Calculated properties

crystal, system, method, remark, "E_t − E_v (+1/0), 4H-SiC [eV]", "E_t − E_v (0/-1), 4H-SiC [eV]"
H atom in an interstitial position near the boundary between nitrided SiO2 and 4H-SiC polar faces, "0.2 Å into the amorphous SiO2 from interface 2, the C face, (000-1), of 4H-SiC against nitrided SiO2, bonded to 1 N at charge +1, bonded to 1 C at charge -1", TASK, one site in one model; a metastable level in HSE06; includes a wider rearrangement of the stack; its rebonding leaves an atom further out short of a bond; the same calculation in HSE06 missed its lab check, 0.98, 1.23